Computed values

We ran r2SCAN-D4/SMD//B3LYP-D4 with 12 explicit outer waters on the aqueous equilibrium [Sn(H2O)5]²⁺ + C2H4O7P2⁴⁻ ⇌ [Sn(C2H4O7P2)(H2O)2]²⁻ + 3 H2O (ligand, in any protonation state: 1-hydroxyethane-1,1-diphosphonate) (remark: the same calculation in ωB97M-V/SMD missed its lab check; the method's mean absolute error on like measurements is 1.9 log units) and found that its lg K for complex formation at 25 °C is 19.7.
When an O atom (bonded to 1 Ga and 2 Zn; 3.41 Å from the defect) at interstitial H (charge -1; as H on metal; nearest metals Zn at 1.6 Å, Zn at 1.6 Å, In at 2.7 Å, Zn at 3.1 Å and Zn at 3.2 Å) in non-crystalline In–Ga–Zn oxide with [In]:[Ga]:[Zn] = 1:3:6 is calculated with r²SCAN (remark: such values missed their lab check; a learned potential made the glass; usually not the lowest form at this charge; includes a lasting rearrangement of the glass), the nuclear quadrupole coupling constant C_Q of ¹⁷O is 6.12 MHz and the asymmetry parameter of the nuclear quadrupole interaction is 0.25.
When the aqueous [CrF2(OH)3(H2O)]²⁻ ion (octahedral, spin multiplicity 4) is calculated with ωB97M-V/SMD//B3LYP-D4 with no outer waters, the Cr-F bond order (Wiberg) is 0.36, the lowest Cr–OH WBI is 0.46, the Cr–OH Wiberg bond order (highest value) is 0.52 and the Cr–OH₂ bond order (Wiberg) is 0.20.
We ran r²SCAN on substitutional Cl on the Ni sublattice at the Σ5 (210)/[001] STGB in fluorite NiSi2 (replacing the least crowded nickel atom, one solute atom for every 1.30 nm²) (remark: not checked against measurements; the solute relaxes over 1 Å off that site) and found that its segregation energy from substitutional solution in the NiSi2 bulk (negative when the solute is bound) is -3.58 eV.
When the first intermediate in the aqueous cleavage of the Ge-Si bond of GeH3-SiH3 (a cluster model of SiGe) by F⁻ (3 further explicit waters, etchant at 1 mol/L, direct path with no adduct; at this point: with the bond broken and a new group on the center) is calculated with B3LYP-D4/C-PCM, the r(Ge–Si_leaving) is 3.550 Å, the interatomic distance between Ge and F in the new bond is 1.855 Å and the entering group–reaction centre–leaving group bond angle is 163 degrees.
We ran r2SCAN + T-matrix and Boltzmann transport on interstitial Ti in 3C-SiC (F-43m) (charge +4, no free-carrier scattering, 1e20 defects/cm³, 300 K, relaxation-time approximation) (remark: this method missed its lab check on dopants that give free carriers; the defect's scattering is probably a little low; may not be converged in the phonon mesh) and found that its ν at 50% cumulative κL is 2.1 THz and its cutoff phonon mean free path for 50% accumulation of κ_lat is 2600 nm.
When randomly placed interstitial H atoms in IrAl (Pm-3m) (2.8 per 100 lattice sites) is calculated with GGA-PBEsol, the rms displacement u_rms of atoms from their lattice sites is 0.06 Å, the largest principal strain against the perfect crystal at equal volume (in any cell, uncertain by up to 2 points) is 2.5 %, the mean number of aluminum neighbours around an interstitial is 3 and the mean number of iridium neighbours around an interstitial is 2.
When the etch step (*O)SnF3 + HF(g) + H2O(g) → *OH + H2O(g) + SnF4(g) (HF breaking the last Sn-O back bond, with H2O as the proton's relay; once the site has reacted with 2 HF; Sn in place of the reacting Si atom; the site also has a dative bond to *OH) on (101) surface of α-cristobalite SiO2 with a single-silanol density of 4.9 nm⁻² (1.63 nm² supercell) is calculated with rev-vdW-DF2//r2SCAN+rVV10 (remark: not checked against measurements; a lower adsorbed state, with the proton already passed, may exist; a proton is already shared or passed in the adsorbed state), the co-adsorption energy of the two reactant molecules (negative if bound) is -1.63 eV.